{"formula": "β-Si3N4", "case": "(O(N)–H(i)) defect complex, on the N site with 3 Si neighbours at a mean 1.73 Å, net spin 0 μB at charge +2 and 1 μB at charge +1", "xc": "DFT (r2SCAN)", "remark": "one charge is never the lowest (negative U); the pair isn't bound at some charges; such energies were too low in their lab check", "vertical defect-to-conduction-band transition energy, initial charge +1 [eV]": 3.60, "vertical emission energy for radiative capture of a hole by the defect in charge state +1 [eV]": 1.39}
{"formula": "lateral P transport along the coincidence interface of the (111) face of Cu with the Si-terminated (111) face of 3C-SiC", "case": "matched at 13:9 surface cells, rotated by 13.9°, SiC strained by -1.4% and -1.4%", "xc": "RPBE", "remark": "the same calculation in r2SCAN missed its lab check; an idealized interface", "segregation energy from the Cu lattice interior, most stable bulk site as reference (negative = stable segregation) [eV]": -0.82}
{"formula": "amorphous In-Zn oxide (In:Zn = 1:5)", "case": "Zn atom (bonded to 4 O; 3.35 Å from the defect) at interstitial H (charge -1; as H on metal; nearest metals Zn at 1.6 Å, Zn at 1.9 Å, Zn at 2.1 Å, Zn at 3.0 Å and Zn at 3.1 Å)", "xc": "LAK on r2SCAN geometries", "remark": "such values missed their lab check; a learned potential made the glass; usually not the lowest form at this charge", "QCC C_Q for Zn-67 [MHz]": -20.3}
{"formula": "dimer-reconstructed Si(100)-(2×1) surface with each dimer atom capped by one Cl", "case": "etch step (*Si)2(*SiCl)CCl + Cl(g) → (*Si)(*SiCl)CCl2 + *Si• (Cl• breaking the C-Si back bond, from the C side; C in place of the reacting Si atom), 1.18 nm² cell", "xc": "HSE06-D3(BJ)//r2SCAN+rVV10", "remark": "not checked against measurements; other bonds change too; without the halogen atom's spin-orbit coupling", "reaction energy referenced to the separated reactants [eV]": -1.32}
{"formula": "hydroxylated (-111) surface of monoclinic ZrO2 with 4.5 bridging OH groups per nm²", "case": "surface Zr atom (bonded to 6 O, and to N of the adsorbate; 1.6 Å below the adsorbate-free surface's top heavy atom) beside intact adsorbed NH3, coverage 0.75 per nm²", "xc": "r2SCAN on r2SCAN+rVV10 geometries", "remark": "a bond of the surface opens", "ground-state QTAIM charge of Zr [e]": 2.65, "Bader charge on Zr in the core-hole state, including the charge of the hole [e]": 2.71}
{"formula": "non-crystalline In-Zn oxide of metal composition In:Zn = 2:1", "case": "In atom (bonded to 6 O at 2.07 to 2.29 Å), defect-free, quenched sample 8", "xc": "DFT (r2SCAN)", "remark": "such values missed their lab check, which had only other elements; a learned potential made the glass", "¹¹⁵In C_Q [MHz]": 144, "electric field gradient asymmetry parameter": 0.48}
{"formula": "orthorhombic (Pca2_1) HfO2(001) ferroelectric capacitor with W(110) electrodes at zero bias", "case": "8 cation planes thick, bcc W strained to fit the film, abrupt single-domain model, polarization counted from cubic fluorite, with 1/2 O added for each outermost cation at its top interface", "xc": "RPBE on r2SCAN+rVV10 geometries", "remark": "not checked against measurements", "ΔΦBn (mean of top and bottom interfaces, up minus down polarization) [eV]": -0.17, "energy difference between the two polarisation directions (upward minus downward) [J/m^2]": 0.03}
{"formula": "h-BN", "case": "B(N), at the measured lattice, charge +1, spin 1/2, about C1 symmetry", "xc": "hybrid DFT (HSE06)", "remark": "the state is in doubt", "total spin-up minus spin-down population of the B atoms [electrons]": 0.79, "total spin-up minus spin-down population of the N atoms [electrons]": 0.21}